First-principles data

1. junction between K0.5Ag0.5NbO3 and BaTiO3 on a (001) AgNbO3 substrate: a dielectric-dependent hybrid + SOC (remark: this method failed a lab check: barrier for electrons) conduction band lineup (BaTiO3 measured from K0.5Ag0.5NbO3) 0.460 eV
2. junction between Si0.9375Sn0.0625 and Si0.25Ge0.75 on a (001) Ge substrate: HSE06 + SOC conduction band lineup (Si0.25Ge0.75 measured from Si0.9375Sn0.0625) 0.552 eV, valence band lineup (Si0.9375Sn0.0625 measured from Si0.25Ge0.75) -0.309 eV, calculated energy gap of Si0.9375Sn0.0625 0.545 eV, calculated energy gap of Si0.25Ge0.75 0.788 eV
3. junction between GaAs0.5P0.5 and GaAs0.375P0.625 on a (001) In0.4375Ga0.5625P substrate: HSE06 + SOC conduction band lineup (GaAs0.375P0.625 measured from GaAs0.5P0.5) -0.0708 eV, valence band lineup (GaAs0.5P0.5 measured from GaAs0.375P0.625) 0.0199 eV, calculated energy gap of GaAs0.5P0.5 1.79 eV, calculated energy gap of GaAs0.375P0.625 1.74 eV
4. junction between InAs and Al0.75Ga0.25As0.1875Sb0.8125 on a (110) AlAs0.1875Sb0.8125 substrate: HSE06 + SOC conduction band lineup (Al0.75Ga0.25As0.1875Sb0.8125 measured from InAs) 1.34 eV, valence band lineup (InAs measured from Al0.75Ga0.25As0.1875Sb0.8125) -0.210 eV, calculated energy gap of InAs 0.309 eV, calculated energy gap of Al0.75Ga0.25As0.1875Sb0.8125 1.44 eV
5. junction between In0.5Ga0.5P and In0.0625Al0.3125Ga0.625As0.5P0.5 on a (001) GaAs substrate: HSE06 + SOC conduction band lineup (In0.0625Al0.3125Ga0.625As0.5P0.5 measured from In0.5Ga0.5P) 0.0793 eV, valence band lineup (In0.5Ga0.5P measured from In0.0625Al0.3125Ga0.625As0.5P0.5) -0.131 eV, calculated energy gap of In0.5Ga0.5P 1.94 eV, calculated energy gap of In0.0625Al0.3125Ga0.625As0.5P0.5 1.89 eV
6. ZnS0.625Te0.375/In0.375Ga0.625As0.25P0.75 on Ge(110): HSE06 + SOC (remark: this method failed a lab check: barrier for electrons) conduction band lineup (In0.375Ga0.625As0.25P0.75 measured from ZnS0.625Te0.375) -0.0925 eV
7. junction between In0.25Al0.3125Ga0.4375As and In0.375Al0.5Ga0.125As on a (001) In0.25Al0.75As substrate: HSE06 + SOC conduction band lineup (In0.375Al0.5Ga0.125As measured from In0.25Al0.3125Ga0.4375As) 0.0844 eV, valence band lineup (In0.25Al0.3125Ga0.4375As measured from In0.375Al0.5Ga0.125As) 0.0855 eV, calculated energy gap of In0.25Al0.3125Ga0.4375As 1.36 eV, calculated energy gap of In0.375Al0.5Ga0.125As 1.53 eV
8. junction between Si0.96875Ge0.03125 and Si0.84375Ge0.15625 on a (001) Si substrate: HSE06 + SOC conduction band lineup (Si0.84375Ge0.15625 measured from Si0.96875Ge0.03125) 0.0343 eV, valence band lineup (Si0.96875Ge0.03125 measured from Si0.84375Ge0.15625) -0.130 eV, calculated energy gap of Si0.96875Ge0.03125 1.10 eV, calculated energy gap of Si0.84375Ge0.15625 1.00 eV
9. Ge/Si0.125Ge0.84375Sn0.03125 on Si0.25Ge0.75(001): HSE06 + SOC conduction band lineup (Si0.125Ge0.84375Sn0.03125 measured from Ge) 0.0140 eV, valence band lineup (Ge measured from Si0.125Ge0.84375Sn0.03125) 0.0502 eV, calculated energy gap of Ge 0.704 eV, calculated energy gap of Si0.125Ge0.84375Sn0.03125 0.768 eV
10. junction between In0.9375Al0.0625P and In0.5Ga0.5As on a (001) InP substrate: HSE06 + SOC conduction band lineup (In0.5Ga0.5As measured from In0.9375Al0.0625P) -0.379 eV, valence band lineup (In0.9375Al0.0625P measured from In0.5Ga0.5As) -0.452 eV, calculated energy gap of In0.9375Al0.0625P 1.48 eV, calculated energy gap of In0.5Ga0.5As 0.652 eV
11. junction between In0.6875Ga0.3125As and InAs0.5Sb0.5 on a (001) GaSb substrate: HSE06 + SOC conduction band lineup (InAs0.5Sb0.5 measured from In0.6875Ga0.3125As) 0.282 eV, valence band lineup (In0.6875Ga0.3125As measured from InAs0.5Sb0.5) -0.371 eV, calculated energy gap of In0.6875Ga0.3125As 0.163 eV, calculated energy gap of InAs0.5Sb0.5 0.0744 eV
12. Si0.3125Ge0.6875/Si on Si0.25Ge0.75(001): HSE06 + SOC conduction band lineup (Si measured from Si0.3125Ge0.6875) -0.625 eV, valence band lineup (Si0.3125Ge0.6875 measured from Si) 0.350 eV, calculated energy gap of Si0.3125Ge0.6875 0.902 eV, calculated energy gap of Si 0.627 eV
13. junction between In0.875Ga0.125As and In0.5Al0.3125Ga0.1875As on a (001) In0.625Al0.375As substrate: HSE06 + SOC conduction band lineup (In0.5Al0.3125Ga0.1875As measured from In0.875Ga0.125As) 0.447 eV, valence band lineup (In0.875Ga0.125As measured from In0.5Al0.3125Ga0.1875As) 0.225 eV, calculated energy gap of In0.875Ga0.125As 0.362 eV, calculated energy gap of In0.5Al0.3125Ga0.1875As 1.03 eV
14. InAs0.3125P0.6875/InP on GaP0.25Sb0.75(110): HSE06 + SOC conduction band lineup (InP measured from InAs0.3125P0.6875) 0.0941 eV, valence band lineup (InAs0.3125P0.6875 measured from InP) 0.147 eV, calculated energy gap of InAs0.3125P0.6875 1.01 eV, calculated energy gap of InP 1.25 eV
15. junction between GaAs and In0.25Al0.0625Ga0.6875As on a (001) GaAs substrate: HSE06 + SOC conduction band lineup (In0.25Al0.0625Ga0.6875As measured from GaAs) -0.179 eV, valence band lineup (GaAs measured from In0.25Al0.0625Ga0.6875As) -0.0705 eV, calculated energy gap of GaAs 1.30 eV, calculated energy gap of In0.25Al0.0625Ga0.6875As 1.05 eV
16. junction between AlAs0.9375P0.0625 and GaAs0.6875P0.3125 on a (110) GaAs substrate: HSE06 + SOC conduction band lineup (GaAs0.6875P0.3125 measured from AlAs0.9375P0.0625) 0.0288 eV, valence band lineup (AlAs0.9375P0.0625 measured from GaAs0.6875P0.3125) -0.510 eV, calculated energy gap of AlAs0.9375P0.0625 1.99 eV, calculated energy gap of GaAs0.6875P0.3125 1.50 eV
17. junction between In0.0625Ga0.9375As0.8125P0.1875 and Ge on a (110) GaAs substrate: HSE06 + SOC (remark: this method failed a lab check: barrier for electrons) conduction band lineup (Ge measured from In0.0625Ga0.9375As0.8125P0.1875) -0.0361 eV
18. junction between MgS and ZnSe0.625Te0.375 on a (001) GaAs substrate: HSE06 + SOC conduction band lineup (ZnSe0.625Te0.375 measured from MgS) -0.294 eV, valence band lineup (MgS measured from ZnSe0.625Te0.375) -2.36 eV, calculated energy gap of MgS 4.53 eV, calculated energy gap of ZnSe0.625Te0.375 1.88 eV
19. junction between Zn0.8125Cd0.1875Se0.75Te0.25 and Zn0.875Cd0.125S0.1875Se0.0625Te0.75 on a (001) MgSe substrate: HSE06 + SOC conduction band lineup (Zn0.875Cd0.125S0.1875Se0.0625Te0.75 measured from Zn0.8125Cd0.1875Se0.75Te0.25) 0.421 eV, valence band lineup (Zn0.8125Cd0.1875Se0.75Te0.25 measured from Zn0.875Cd0.125S0.1875Se0.0625Te0.75) -0.342 eV, calculated energy gap of Zn0.8125Cd0.1875Se0.75Te0.25 1.65 eV, calculated energy gap of Zn0.875Cd0.125S0.1875Se0.0625Te0.75 1.73 eV
20. junction between Ba0.5Pb0.5SnO3 and La0.5Bi0.5In0.25Lu0.75O3 on a (001) SrZrO3 substrate: a dielectric-dependent hybrid + SOC (remark: this method failed a lab check: barrier for electrons) conduction band lineup (La0.5Bi0.5In0.25Lu0.75O3 measured from Ba0.5Pb0.5SnO3) 1.88 eV
21. In0.6875Ga0.3125P/Ge on Ge(110): HSE06 + SOC (remark: this method failed a lab check: barrier for electrons) conduction band lineup (Ge measured from In0.6875Ga0.3125P) -0.108 eV
22. Ge/Si0.21875Ge0.71875Sn0.0625 on Ge(001): HSE06 + SOC conduction band lineup (Si0.21875Ge0.71875Sn0.0625 measured from Ge) 0.0510 eV, valence band lineup (Ge measured from Si0.21875Ge0.71875Sn0.0625) 0.0874 eV, calculated energy gap of Ge 0.716 eV, calculated energy gap of Si0.21875Ge0.71875Sn0.0625 0.854 eV
23. junction between MgS0.4375Se0.5625 and Hg0.3125Zn0.6875Se on a (001) InP substrate: HSE06 + SOC conduction band lineup (Hg0.3125Zn0.6875Se measured from MgS0.4375Se0.5625) -1.31 eV, valence band lineup (MgS0.4375Se0.5625 measured from Hg0.3125Zn0.6875Se) -1.21 eV, calculated energy gap of MgS0.4375Se0.5625 3.73 eV, calculated energy gap of Hg0.3125Zn0.6875Se 1.21 eV
24. β-In0.25Ga1.75O3/β-Ga2O3 on β-Ga2O3(010): a dielectric-dependent hybrid + SOC conduction band lineup (β-Ga2O3 measured from β-In0.25Ga1.75O3) 0.237 eV, calculated energy gap of β-In0.25Ga1.75O3 4.85 eV, calculated energy gap of β-Ga2O3 5.04 eV